Calculations on the transition state of neutral hydrolysis of the Zr-O bond in Zr(OH)₃-OZr(OH)₃ (ZrO₂ cluster) in aqueous solution (no further explicit waters, etchant at 1 mol/L, hydrolysis; at this point: Zr-O breaks) with ωB97M-V/SMD//B3LYP-D4 yield a Wiberg bond index of the Zr–O bond to the leaving group of 0.09, a q_IAO(central Zr) of 1.81 e and a q_IAO(leaving O) of -0.81 e. With ωB97M-V/SMD//B3LYP-D4, we obtain for the third TS of the aqueous Zr(OH)₂F-OZr(OH)₃ + HF reaction (Zr-O bond-breaking pathway, cluster model of ZrO₂) (3 further explicit waters, etchant at 1 mol/L, a path on which the metal first binds the new group; at this point: Zr-O breaks) a Wiberg bond index of the Zr–O bond to the leaving group of 0.05, a q_IAO(central Zr) of 1.85 e and a q_IAO(leaving O) of -0.84 e.